Calculated properties

rVV10 gives copper nickel aluminum phosphide (CuNi4AlP) in P4/mmm (constrained to the PdNi4AlP lattice) a density of states within about 0.2 eV of the Fermi level of 0.470 states/eV per atom.

AM05 gives magnesium gold arsenide (MgAuAs) in P6_3mc a density of states within about 0.2 eV of the Fermi level of 0.199 states/eV per atom.

HSE06 hybrid DFT predicts that intermetallic ScIrGa in P-6m2 has a density of states within about 0.2 eV of the Fermi level of 0.355 states/eV per atom, a mean Fermi velocity of 6.618 10⁵ m/s, a shear modulus (Hill average) of 54.64 GPa, a Young's modulus (Hill average) of 146.6 GPa, an elastic constant C11 of 296.5 GPa and an elastic constant C12 of 185.5 GPa.

DFT-LDA predicts that WV3Si3Ge in Pm has a density of states within about 0.2 eV of the Fermi level of 0.633 states/eV per atom.

HSE06 hybrid DFT gives CuPt3 in P4/mmm (remark: doubtful) a density of states within about 0.2 eV of the Fermi level of 0.946 states/eV per atom and a mean Fermi velocity of 4.663 10⁵ m/s.

MS2 gives copper scandium zirconium oxide (CuSc2ZrO) in P4/mmm a density of states within about 0.2 eV of the Fermi level of 0.525 states/eV per atom.

r2SCAN+SOC predicts that La2Ge2Se in R-3m (shear strain of +0.75% between the [0001] and [11-20] directions) has a density of states within about 0.2 eV of the Fermi level of 0.349 states/eV per atom.

LAK predicts that intermetallic MoAl2 in Cmcm has a density of states within about 0.2 eV of the Fermi level of 0.261 states/eV per atom.